Simulation summary

In-Ga-Zn oxide (amorphous, 1:4:1 metal atomic ratio), O atom (bonded to 1 In, 1 Ga and 2 Zn; 3.26 Å from the defect) at an O vacancy (charge 0; the missing O was bonded to 3 Ga; nearest metals Ga at 1.2 Å, Ga at 1.7 Å, Ga at 3.0 Å, Zn at 3.1 Å and Ga at 3.5 Å)
functional: DFT-r2SCAN
remark: such values missed their lab check; a learned potential made the glass
¹⁷O C_Q: 3.90 MHz
quadrupole asymmetry parameter η: 0.45